Within DFT (PBEsol), Rb2GeSe3 in C2/m (-2.4% uniaxial strain along [001], other dimensions held) is found to have a CBM effective mass of 0.99 mₑ. Within MACE-MPA-0 (machine-learned potential), MnCdSeTe in P3m1 is found to have a shear modulus (VRH average) of 12.70 GPa, an E_Hill of 34.20 GPa, a single-crystal elastic constant C11 of 56.07 GPa, a single-crystal elastic constant C12 of 30.65 GPa, a single-crystal elastic constant C13 of 25.25 GPa and a single-crystal elastic constant C33 of 60.07 GPa. FeCaSi2O6 in C2/c (spins alternating (001) planes) was studied in AM05, where its net magnetic moment μ equals 0.0 μB per atom. fluorite-type strontium dichloride in Fm-3m was studied in DFT (PBE), where its frequency of the lowest Γ-point optical mode (negative values denote imaginary frequencies) equals 126.8 cm-1, its average electronic part of the relative permittivity equals 2.881, its mean long-wavelength refractive index equals 1.697 and its birefringence (ne − no) equals 0.000. When it is measured, the electronic permittivity is 2.7 (fluorite, 80 K) and the refractive index is 1.65 (at 589 nm).